Simulation summary

According to r2SCAN, orthorhombic PtGe (remark: without LO-TO splitting) has a highest-frequency Γ mode without LO–TO splitting of 251 cm-1.

According to PBEsol, HfZrMo4 (No. 216) (remark: without LO-TO splitting) has a highest-frequency Γ mode without LO–TO splitting of 339 cm-1.

According to r2SCAN, Sc5In3N8 (No. 166) (remark: without LO-TO splitting) has a highest-frequency Γ mode without LO–TO splitting of 650 cm-1.

According to PBEsol, CsLi5Bi2 (No. 156) (remark: without LO-TO splitting) has a highest-frequency Γ mode without LO–TO splitting of 429 cm-1.